Calculations on the reaction B(C2H5)3(g) → B(C2H5)2* + C2H5* (dissociative adsorption; B(C2H5)2 goes to the N atom and C2H5 to the Al atom) at two bonded surface atoms (bare Al and bare N) on clean AlN(101̄0) slab (in-plane supercell area of 1.23 nm²) with HSE06-D3(BJ)//r2SCAN+rVV10 (remark: its k-points omit Γ, so the gap may be too wide) yield a calculated E_gap (thin slab, incl. surface states, before reaction) of 4.17 eV, an ε_HOMO of the starting slab relative to the vacuum level of -6.33 eV, a slab LUMO energy relative to vacuum before the reaction step of -2.16 eV, a calculated E_LUMO − E_HOMO of the thin slab in the TS configuration (surface states counted) of 4.08 eV and a calculated thin-slab band gap including surface states with the products adsorbed of 4.01 eV. Calculations on an In atom (bonded to 5 O; 3.18 Å from the defect) at interstitial H (charge -1; as H on metal; nearest metals Ga at 1.7 Å, In at 1.9 Å, Ga at 3.0 Å, In at 3.2 Å and In at 3.4 Å) in amorphous In-Ga oxide (In:Ga = 2:1) with LAK on r2SCAN geometries (remark: such values missed their lab check, which had only other elements; a learned potential made the glass; the structure isn't a minimum in HSE06; usually not the lowest form at this charge) yield a quadrupole coupling constant C_Q of ¹¹⁵In of -255 MHz. With DFT-HSE06, we obtain for Sb on La's site in hexagonal La2O3 [P-3m1] (charge -1, spin 1/2, about Cs symmetry, nucleus: O with 1 Sb at 2.16 Å and 3 La at 2.34 to 2.48 Å, 2.16 Å from the atom with the most spin, mean of 2 alike) (remark: this charge is never the stable one) an isotropic ¹⁷O HFCC of -26.9 MHz, an electron–nuclear dipolar coupling constant T for ¹⁷O (A∥ = A_iso + 2T) of -12.6 MHz, an e²qQ/h for ¹⁷O of -2.50 MHz, an asymmetry of the EFG tensor of 0.41, an integrated spin magnetization in the atom's Voronoi volume of 0.092 electrons and an atomic s spin population ρ_s (PAW sphere) of 0.003 electrons. With r2SCAN+rVV10, we obtain for a shorted capacitor of tetragonal (P4mm) KNbO3 (001) between VN(001) electrodes (17 cation planes thick, ending in KO, rock-salt VN strained to fit the film, started as one domain, polarity named as it started, at the interface that the polarization points away from) (remark: not checked against measurements; the film split into two opposed domains, so its polarization and field are only means) a vertical distance between the outermost film cations and the electrode's surface plane of 2.66 angstrom, a buckling of the first electrode layer of 0.80 angstrom, an areal Bader charge density of the nearer half of the electrode of 2.68 e/nm², a mean QTAIM charge of the outermost O atoms in the film of -1.08 e and a maximum height of the film's O atoms above its outermost cation plane of 0.50 angstrom. With r2SCAN+rVV10, we obtain for La-doped monoclinic ZrO₂ (P21/c) with La on 12.5% of cation sites and charge-compensating vacancies on 3.12% of O sites (in-plane lattice fixed to the polar phase's (001) plane at +2% biaxial strain, most stable orientation of this phase, one Zr₂₈La₄O₆₂ special quasirandom structure) (remark: not checked against measurements; the polar phase is strongly distorted) an energy relative to the polar orthorhombic Pca2_1 film of -23.0 meV per formula unit. With PBEsol on HSE06 geometries, we obtain for a pair made of a Cd dopant on a Ga site and a Mg dopant on a Ga site in 3C-gallium phosphide (charge -1, spin 1/2, about Cs symmetry, nucleus: P with 4 Ga at 2.36 to 2.37 Å, 7.72 Å from the atom with the most spin) (remark: the isotropic part lacks core polarization; in a test radical the isotropic part was over 25% off the all-electron value) an isotropic ³¹P hyperfine coupling constant of 14.7 MHz and a b(³¹P) (A∥ = a + 2b) of 12.6 MHz. Calculations on a pair made of a F dopant on an O site and an O vacancy in alpha-quartz silica [P3₂21, no. 154] (spin-polarized, total moment 0 μB at charge state +3 and 1 μB at charge state +2, not the lowest-energy structure but a metastable one at charge state +3) with HISS (remark: one charge is never the lowest (negative U); the pair isn't bound at some charges; an unsure charge correction; one vibration describes it poorly; such values missed their lab check) yield a Huang–Rhys S of the final charge state +3 after a vertical transition at the geometry of charge state +2 of 82, a ħω_eff, charge state q = +3, along the +3/+2 configuration coordinate of 28 meV, a Huang–Rhys S of the final charge state +2 after a vertical transition at the geometry of charge state +3 of 80 and a ħω_eff, charge state q = +2, along the +3/+2 configuration coordinate of 41 meV. With DD-PBE0 on HSE06 geometries, we obtain for a pair made of a F dopant on an O site and an O vacancy in θ-alumina (charge 0, spin 1/2, on the O site with 3 Al at a mean 1.83 Å and the O site with 3 Al at a mean 1.79 Å, about C1 symmetry, nucleus: Al with 5 O at 1.88 to 2.04 Å, 2.84 Å from the atom with the most spin) (remark: the isotropic part lacks core polarization) an isotropic hyperfine parameter a for ²⁷Al of 575 MHz and a ²⁷Al anisotropic hyperfine constant b (A∥ = a + 2b) of 21.6 MHz. Calculations on an O atom (bonded to 3 In and 1 Zn; 3.44 Å from the defect) at an O vacancy (charge +2; the missing O was bonded to 4 In; nearest metals In at 2.2 Å, In at 2.3 Å, In at 2.4 Å, In at 2.8 Å and Zn at 3.2 Å) in amorphous ternary oxide containing indium and zinc in a mole ratio of 1 to 1 with DFT-r2SCAN (remark: not checked against measurements; a learned potential made the glass; without the cell's charged background, about 0.2 eV higher per unit of positive charge; with the core hole its sign may differ) yield an initial-state contribution to the O 1s binding energy shift from the average over O atoms in the defect-free film of 0.16 eV and a ΔE_B(O 1s, initial state) with respect to the same site in the defect-free cell of 0.21 eV. With HSE06-D3(BJ)//r2SCAN+rVV10, we obtain for the etch step (*Ge)(*GeH)2Ge• + XeF2(g) → (*Ge)(*GeH)2GeF + XeF(g) (the dangling bond taking F from XeF2) on H-Ge(110) surface with each top Ge atom singly terminated (simulation cell of 1.36 nm²) (remark: its k-points omit Γ, so the gap may be too wide) a calculated electronic gap of the starting thin slab model, counting surface states of 1.14 eV, a position of the slab's highest filled level prior to reaction, with the vacuum level set to zero of -5.04 eV and a lowest unoccupied level of the slab relative to the vacuum level before reaction of -3.90 eV. With PBEsol on HSE06 geometries, we obtain for a Tc dopant on a Si site in beta-silicon nitride (charge -2, spin 1/2, about C1 symmetry, nucleus: Si with 4 N at 1.64 to 1.77 Å, 2.94 Å from the atom with the most spin) an integrated spin magnetization in the atom's Voronoi volume of 0.005 electrons. Calculations on an In atom (bonded to 6 O at 2.08 to 2.41 Å) (the lower in coupling of 2 such) in amorphous In-Ga-Zn oxide (In:Ga:Zn = 2:3:1) (defect-free, quenched sample 5) with HSE06 on r2SCAN geometries (remark: such values missed their lab check, which had only other elements; a learned potential made the glass) yield a quadrupole coupling constant C_Q of ¹¹⁵In of -268 MHz.